Simulation summary

The (010) surface of MgHgS2 in Cm (6.2 Å film) was studied in SCAN+rVV10, where its electron affinity equals 4.00 eV.
Within DFT (PBEsol), silicon replacing gallium (Si_Ga) (9-fold site) in Ga12 Gd4 Pd1 in Im-3m (1 in every 24 substituted) (remark: doubtful) is found to have a substitution energy E_sub of 0.20 eV.
Within r2SCAN meta-GGA, a neutral native cadmium interstitial (Cd_i) in Cd2 Hg1 Te3 in C2 (24-atom supercell) is found to have a maximum host-atom displacement Δr_max of 1.777 angstrom.
Se substituting for As in Ga2AsSb in I-42d (1 in 8) was studied in SCAN (remark: doubtful: it includes the strain energy of another functional's geometry), where its substitution energy E_sub equals 0.36 eV.
Silver replacing palladium (Ag_Pd) (site 1 of 2) in Au1 Pd5 Sr8 in I-4 (10% Ag substitution) was studied in TASK, where its density of electronic states g(E) within roughly 0.4 eV on either side of the Fermi level equals 0.471 states/eV per atom.
Within r2SCAN+D4, a freestanding sheet of Ga1 In1 Se2 in C2/m (1L) is found to have an E_vac − E_VBM of 6.03 eV.
Within HSE06 hybrid DFT, a slab model of the (100) surface of Al1 Ga2 Ta1 (approximately 11 Å in thickness, {110}-oriented in the parent tetragonal frame, tin in place of the outermost aluminum) is found to have a work function φ of 4.62 eV.
Within DFT (PBEsol), Zn substituting for Cu (next to 10 Co and 2 Cu) in Co3Cu2 in Cm (1 in 12) is found to have a substitution energy E_sub of -0.33 eV.